Computed values

HSE12 gives a neutral V_Co center (next to 2 Ag, 4 Co and 6 Cu) in Co3Ag2Cu3 [Cm] (24-atom cell) a density of states within about 0.4 eV of the Fermi level of 0.232 states/eV per atom.
WC predicts that AuCuSi [F-43m] (remark: doubtful) has a density of states within about 0.4 eV of the Fermi level of 0.390 states/eV per atom.
HSE06 predicts that PdIn2 [I4/mcm] has a density of states within about 0.4 eV of the Fermi level of 0.344 states/eV per atom.
r2SCAN predicts that cobalt monoboride (CoB) [Pnma] has a density of states within about 0.4 eV of the Fermi level of 0.341 states/eV per atom.
SOGGA predicts that VCrIrSi [F-43m] has a density of states within about 0.4 eV of the Fermi level of 0.529 states/eV per atom, a shear modulus (Hill average) of 98.62 GPa, a Young's modulus (Hill average) of 265.2 GPa, an elastic constant C11 of 431.5 GPa, an elastic constant C12 of 210.8 GPa and an elastic constant C44 of 91.50 GPa.
r2SCAN+D3(BJ) predicts that A15 V3Au [Pm-3n] has a density of states within about 0.4 eV of the Fermi level of 1.316 states/eV per atom.
HSE06 predicts that a neutral P vacancy in La3P2S [P-3m1] (54-atom cell) has a density of states within about 0.4 eV of the Fermi level of 0.294 states/eV per atom.
PBEsol predicts that Sn substituting for Mg in MgZrRhZn [F-43m] (1 in 8) has a density of states within about 0.4 eV of the Fermi level of 0.594 states/eV per atom.